Calculated properties

Calculations on trigonal PdRb2F6 in P-3m1, trigonal with vdW-DF2 (remark: doubtful) yield a m_e* of 3.96 m₀.

Calculations on cubic Fe5Hf in F-43m, cubic (+2.4% uniaxial strain along [110]) with DFT (PBEsol) yield a min. optical phonon freq. at Γ (imag. as negative) of 155.3 cm-1.

With PET-OMat-S (machine-learned potential), we obtain for Zr4CSb2P in P-3m1 a Voigt–Reuss–Hill shear modulus of 68.04 GPa, an E_Hill of 172.9 GPa, a single-crystal elastic constant C11 of 185.7 GPa, a single-crystal elastic constant C12 of 82.20 GPa, a single-crystal elastic constant C13 of 95.48 GPa and a single-crystal elastic constant C33 of 221.2 GPa.

Calculations on tetragonal Pd3Pt2 in I4/mmm, tetragonal (+1% biaxial strain in the (110) plane) with DFT (PBEsol) (remark: without LO-TO splitting) yield a top zone-centre optical mode of 208 cm-1.

With r2SCAN meta-GGA, we obtain for tetragonal Al2In2SbAs3 in P-4m2, tetragonal (remark: without LO-TO splitting) a top zone-centre optical mode of 354 cm-1.

With HISS, we obtain for monoclinic Bi2Ni in C2/m, monoclinic (+0.8% uniaxial strain along [001]) an atomic volume of 23.4 Å³ per atom.

With HSE06 hybrid DFT, we obtain for MgCdSeS in Pmm2 (-2.25% biaxial strain in the (001) plane, other dimensions held) a calculated minimum direct band gap of 1.973 eV, a strain energy of 11.91 meV per atom and a mean in-plane stress (negative in compression) of -4.379 GPa.

With r2SCAN meta-GGA, we obtain for In3Ga2P4Sb in Cm a min. optical phonon freq. at Γ (imag. as negative) of 58.98 cm-1.

Calculations on trigonal Ag2SrSe2 in P-3m1, trigonal with DFT (PBEsol) yield an atomic volume of 23.8 Å³ per atom.

Calculations on tetragonal AgGaO2 (silver gallate) in I-42d, tetragonal (-2.4% uniaxial strain along [110]) with HSE06 hybrid DFT yield a mean strain normal to the load axis of 1.032 %.

With DFT (PBEsol), we obtain for hexagonal Ga3AlO4F4 in P-6m2, hexagonal a cell parameter a of 6.411 Å, a c-axis length of 3.841 Å, a mass per unit volume of 4.568 g cm⁻³, an average distance from each atom to its closest neighbor of 1.861 Å and a mean bond length at the Ga site for 5-fold coordination of 1.889 Å.

With HSE06 hybrid DFT, we obtain for orthorhombic ordered AlAs0.25Sb0.75 in Amm2, orthorhombic a calculated E_gap of 1.15 eV.